crystal, system, method, remark, initial-state In 1s binding-energy shift (relative to its element's mean in the defect-free film) [eV], initial-state In 1s binding-energy shift (relative to the same atom without the defect) [eV]
"indium gallium oxide (amorphous, 1 In per 1 Ga)", "In atom (bonded to 4 O; 3.20 Å from the defect) at an O vacancy holding one H (charge +1; as H on metal; the missing O was bonded to 3 In and 1 Ga; nearest metals Ga at 1.9 Å, In at 2.2 Å, In at 2.5 Å, In at 2.8 Å and In at 3.2 Å)", r²SCAN, "not checked against measurements; a learned potential made the glass; without the cell's charged background, about 0.2 eV higher per unit of positive charge; with the core hole its sign may differ", 0.29, 0.07
amorphous InGaZnO4, "In atom (bonded to 5 O; 3.38 Å from the defect) at an O vacancy (charge +2; the missing O was bonded to 1 Ga and 2 Zn; nearest metals Zn at 1.9 Å, Ga at 2.1 Å, Zn at 2.6 Å, Zn at 2.8 Å and Zn at 3.3 Å)", r²SCAN, "not checked against measurements; a learned potential made the glass; without the cell's charged background, about 0.2 eV higher per unit of positive charge; with the core hole its sign may differ", -0.10, -0.02
"indium zinc oxide (amorphous, 1 In per 1 Zn)", "In atom (bonded to 6 O; 3.36 Å from the defect) at an O vacancy holding two H (charge +2; as one H on metal and a hydroxyl; the missing O was bonded to 2 In and 1 Zn; nearest metals Zn at 1.9 Å, In at 2.0 Å, In at 2.3 Å, In at 3.2 Å and In at 3.4 Å)", r²SCAN, "not checked against measurements; a learned potential made the glass; without the cell's charged background, about 0.2 eV higher per unit of positive charge; with the core hole its sign may differ", -0.06, -0.19
amorphous In-Ga oxide (In:Ga = 3:1), "In atom (neighbours O at 2.03, 2.11, 2.15 and 2.27 Å; H at 1.83 Å; nearest metal Ga at 3.04 Å; 1.83 Å from the defect) at interstitial H (charge -1; as H on metal; nearest metals In at 1.8 Å, In at 2.0 Å, Ga at 2.4 Å, In at 2.9 Å and In at 3.5 Å)", r²SCAN, "not checked against measurements; a learned potential made the glass; usually not the lowest form at this charge; includes a lasting rearrangement of the glass; without the cell's charged background, about 0.2 eV higher per unit of positive charge; with the core hole its sign may differ", 0.28, -0.19
"amorphous mixed oxide of indium, gallium and zinc in the atomic proportions 1:1:2", "In atom (bonded to 5 O; to 6 O without the defect; 2.78 Å from the defect) at an O vacancy holding two H (charge +2; as one H on metal and a hydroxyl; the missing O was bonded to 3 In and 1 Zn; nearest metals Zn at 1.9 Å, In at 2.0 Å, In at 2.3 Å, In at 2.9 Å and Zn at 3.7 Å)", r²SCAN, "not checked against measurements; a learned potential made the glass; without the cell's charged background, about 0.2 eV higher per unit of positive charge; with the core hole its sign may differ", 0.03, 0.21
amorphous In-Ga-Zn oxide (In:Ga:Zn = 4:1:1), "In atom (bonded to 6 O; 3.42 Å from the defect) at interstitial H (charge -1; as H on metal; nearest metals In at 1.7 Å, In at 2.1 Å, In at 3.1 Å, Ga at 3.2 Å and Ga at 3.4 Å)", r²SCAN, "not checked against measurements; a learned potential made the glass; usually not the lowest form at this charge; without the cell's charged background, about 0.2 eV higher per unit of positive charge; with the core hole its sign may differ", -0.24, -0.13
"amorphous mixed oxide of indium, gallium and zinc in the atomic proportions 5:1:6", "In atom (bonded to 6 O; 3.91 Å from the defect) at interstitial H (charge +1; as a hydroxyl; nearest metals Zn at 2.6 Å, Zn at 2.6 Å, In at 2.6 Å, Zn at 2.8 Å and Zn at 2.8 Å)", r²SCAN, "not checked against measurements; a learned potential made the glass; includes a lasting rearrangement of the glass; without the cell's charged background, about 0.2 eV higher per unit of positive charge; with the core hole its sign may differ", 0.20, -0.03
"amorphous mixed oxide of indium, gallium and zinc in the atomic proportions 10:1:1", "In atom (with a share of the trapped electrons; neighbours O at 2.16, 2.22, 2.31 and 2.41 Å; nearest metal In at 3.19 Å; 1.85 Å from the defect) at an O vacancy (charge 0; the missing O was bonded to 3 In; nearest metals In at 1.9 Å, In at 2.0 Å, In at 2.3 Å, In at 3.5 Å and In at 3.8 Å)", r²SCAN, not checked against measurements; a learned potential made the glass; it may ionize in a larger cell; with the core hole its sign may differ, 0.48, 0.27